First-principles data

formula  symmetry  case  theory  remark  result
tetragonal ordered InAs0.5Sb0.5  P-4m2, #115  Sn incorporated on the As sublattice, substitution level 1/8  PBE  doubtful  substitution energy 0.86 eV
hexagonal NbCrGe  P-62m, #189  (10-10)-oriented surface, 5.8 Å thin film  revPBE  doubtful  density of states within about 0.2 eV of the Fermi level 0.930 states/eV per atom